Compound, Space group, Case, Theory, Remark, Result
ordered Hf0.5Zr0.5O2, "Pc, #7", "C_O-H_i, on the O site with 1 Hf + 2 Zr neighbours at a mean 2.11 Å, net spin 0 μB at charge +3 and 1 μB at charge +2, in a metastable form at charge +2", HSE, "it has rearranged away from the named sites; one charge is never the lowest (negative U); the carrier changes its orbital on the way; such barriers missed their lab check, and real ones can be far lower", "activation barrier for capture of an electron at charge +3, Marcus model 0.00 eV"
α-quartz germanium oxide, -, "B_Ge, net spin 1 μB at charge 0 and 0 μB at charge -1", DD-r²SCAN, "the carrier changes its orbital on the way; one vibration describes it poorly; such barriers missed their lab check, and real ones can be far lower", "activation barrier for capture of an electron at charge 0, Marcus model 0.68 eV"
ferroelectric orthorhombic hafnium dioxide, -, "C_O, on the O site with 4 Hf neighbours at a mean 2.18 Å, net spin 0 μB at charge +2 and 1 μB at charge +1, in a metastable form at charge +2", DD-r²SCAN, "a lower electronic state was found; such barriers missed their lab check, and real ones can be far lower", "activation barrier for capture of an electron at charge +2, Marcus model 1.03 eV; ΔEb for hole capture, q = +1 (classical, from potential energy curves along the configuration coordinate) 0.55 eV; Marcus activation energy for hole capture by the defect in charge state +1 0.40 eV"
α-quartz silicon dioxide, -, "P_Si-H_i, net spin 1 μB at charge +1 and 0 μB at charge 0, in a metastable form at charge +1", DD-r²SCAN, "one charge is never the lowest (negative U); one vibration describes it poorly; such barriers missed their lab check, and real ones can be far lower", Marcus activation energy for hole capture by the defect in charge state 0 0.05 eV
bixbyite In2O3, Ia-3, "N on O's site next to a vacancy of In, on the In site with 6 O neighbours at a mean 2.19 Å, net spin 0 μB at charge +2 and 1 μB at charge +1", r²SCAN, "it has rearranged away from the named sites; one charge is never the lowest (negative U); the host also self-traps holes; from an extrapolated curve; such barriers missed their lab check, and real ones can be far lower", Marcus activation energy for hole capture by the defect in charge state +1 0.01 eV
rhombohedral perovskite lanthanum aluminum oxide, -, "Sn_Al, net spin 1 μB at charge 0 and 0 μB at charge -1", HISS, "one charge is never the lowest (negative U); from an extrapolated curve; such barriers missed their lab check, and real ones can be far lower", "activation barrier for capture of an electron at charge 0, Marcus model 0.11 eV; Marcus activation energy for hole capture by the defect in charge state -1 2.47 eV"
β-Ga2O3, C2/m, "Zr on Ga's site next to a vacancy of Ga, on the Ga site with 4 O neighbours at a mean 1.84 Å and the Ga site with 4 O neighbours at a mean 1.84 Å, net spin 2 μB at charge +2 and 1 μB at charge +1", DD-r²SCAN, "the same atoms are lower as another defect; one charge is never the lowest (negative U); the pair isn't bound at some charges; the carrier changes its orbital on the way; one vibration describes it poorly; the host also self-traps holes; such barriers missed their lab check, and real ones can be far lower", Marcus activation energy for hole capture by the defect in charge state +1 0.00 eV
2H-aluminum nitride, -, "Be_Al-V_N, net spin 0 μB at charge +2 and 1 μB at charge +1", r²SCAN, "such barriers missed their lab check, and real ones can be far lower", "activation barrier for capture of an electron at charge +2, Marcus model 1.48 eV; ΔEb for hole capture, q = +1 (classical, from potential energy curves along the configuration coordinate) 0.02 eV; Marcus activation energy for hole capture by the defect in charge state +1 0.02 eV"
monoclinic zirconium oxide, -, "Sr_Zr, net spin 0 μB at charge 0 and 1 μB at charge -1, in a metastable form at charge 0", HSE, "one charge is never the lowest (negative U); the carrier changes its orbital on the way; the host also self-traps holes; from an extrapolated curve; such barriers missed their lab check, and real ones can be far lower", Marcus activation energy for hole capture by the defect in charge state -1 0.27 eV
diamond cubic silicon, -, "Se_Si-Sn_Si, net spin 1 μB at charge +1 and 0 μB at charge 0", HSE, "such barriers missed their lab check, and real ones can be far lower", "activation barrier for capture of an electron at charge +1, Marcus model 0.42 eV"
4H-SiC, P63mc, "Al on Si's site next to a vacancy of Si, on the hexagonal site of Si and the quasi-cubic site of Si, net spin 1 μB at charge 0 and 2 μB at charge -1, in a metastable form at charge 0", HISS, "the same atoms are lower as another defect; may be a broken-symmetry spin state; the spin is unsure; the pair isn't bound at some charges; such barriers missed their lab check, and real ones can be far lower", Marcus activation energy for hole capture by the defect in charge state -1 0.06 eV
wurtzite gallium(III) nitride, "P6_3mc, #186", "B_Ga-V_N, net spin 1 μB at charge +2 and 0 μB at charge +1, in a metastable form at charge +1", r²SCAN, "one charge is never the lowest (negative U); from an extrapolated curve; such barriers missed their lab check, and real ones can be far lower", "activation barrier for capture of an electron at charge +2, Marcus model 0.52 eV; Marcus activation energy for hole capture by the defect in charge state +1 0.16 eV"
zinc-blende indium(III) phosphide, -, "In_P, net spin 2 μB at charge +2 and 3 μB at charge +1", DD-r²SCAN, "the spin is unsure; such barriers missed their lab check, and real ones can be far lower", "activation barrier for capture of an electron at charge +2, Marcus model 0.74 eV; ΔEb for hole capture, q = +1 (classical, from potential energy curves along the configuration coordinate) 0.00 eV; Marcus activation energy for hole capture by the defect in charge state +1 0.02 eV"
rutile SnO2, P42/mnm, "C on O's site, net spin 1 μB at charge +5 and 0 μB at charge +4, in a metastable form at charge +4", r²SCAN, "it has rearranged away from the named sites; one charge is never the lowest (negative U); the same atoms are lower as another defect; an unsure charge correction; from an extrapolated curve; such barriers missed their lab check, and real ones can be far lower", "activation barrier for capture of an electron at charge +5, Marcus model 0.15 eV; Marcus activation energy for hole capture by the defect in charge state +4 0.05 eV"
α-aluminium oxide, -, "Mg_Al-V_O, net spin 0 μB at charge +1 and 1 μB at charge 0", DD-r²SCAN, "such barriers missed their lab check, and real ones can be far lower", "activation barrier for capture of an electron at charge +1, Marcus model 1.88 eV; ΔEb for hole capture, q = 0 (classical, from potential energy curves along the configuration coordinate) 1.85 eV; Marcus activation energy for hole capture by the defect in charge state 0 1.68 eV"
zinc-blende gallium(III) arsenide, "F-43m, #216", "C_As-V_As, net spin 0 μB at charge 0 and 1 μB at charge -1, in a metastable form at charge 0", DD-r²SCAN, "one charge is never the lowest (negative U); other motions may carry the capture; such barriers missed their lab check, and real ones can be far lower", Marcus activation energy for hole capture by the defect in charge state -1 0.24 eV
hexagonal lanthanum(III) oxide, -, "Ti_La, net spin 1 μB at charge 0 and 0 μB at charge -1, in a metastable form at charge 0", r²SCAN, "the spin is unsure; one vibration describes it poorly; the host also self-traps holes; from an extrapolated curve; such barriers missed their lab check, and real ones can be far lower", Marcus activation energy for hole capture by the defect in charge state -1 1.77 eV
tetragonal strontium titanium oxide, "I4/mcm, #140", "Cd_Ti, net spin 1 μB at charge +1 and 0 μB at charge 0, in a metastable form at charge 0", r²SCAN, "one charge would lose its carrier to a band; depends on the cell's size; may include a distortion of the host itself; from an extrapolated curve; such barriers missed their lab check, and real ones can be far lower", "activation barrier for capture of an electron at charge +1, Marcus model 0.67 eV; ΔEb for hole capture, q = 0 (classical, from potential energy curves along the configuration coordinate) 0.18 eV; Marcus activation energy for hole capture by the defect in charge state 0 0.21 eV"
rutile titania, -, "Mg_Ti, net spin 1 μB at charge -1 and 0 μB at charge -2", HSE, "one charge is never the lowest (negative U); depends on the cell's size; from an extrapolated curve; such barriers missed their lab check, and real ones can be far lower", "activation barrier for capture of an electron at charge -1, Marcus model 0.51 eV"
ZnTe, F-43m, "Ni on Zn's site, net spin 2 μB at charge 0 and 1 μB at charge -1", HSE, "such barriers missed their lab check, and real ones can be far lower", "activation barrier for capture of an electron at charge 0, Marcus model 1.80 eV; Marcus activation energy for hole capture by the defect in charge state -1 1.11 eV"